Crystal & Space group & System & Method & Remark & Top optical phonon [cm⁻¹] \\
\hline
Lu$_{2}$Co$_{2}$Al & Immm & - & DFT (PBEsol) & without LO-TO splitting & 332 \\
NaRuF6 (sodium ruthenium fluoride) & R-3, #148 & ε_biax = +0.5% in the (0001) plane & hybrid DFT (HSE06) & doubtful: it relaxed to a cell whose proportions differ from the given one's by over 8%; without LO-TO splitting & 688 \\
Ba2HfTaO6 & Fm-3m & - & DFT (PBEsol) & without LO-TO splitting & 783 \\
NbIrTiAl & F-43m & on the lattice of NbIrCuAl & PET-OMat-S (machine-learned potential) & without LO-TO splitting & 334 \\